1. YAgPd6O8 (space group Pm-3), neutral O vacancy, 32-atom cell, from the pure elements: MACE-MPA-0+D3(BJ) (machine-learned potential) formation energy 2.85 eV
2. Al₃Co (space group P4₂/mnm), V_Al⁰ (2-fold site), 32-atom supercell, Al-rich conditions: DFT (r2SCAN) formation energy 1.23 eV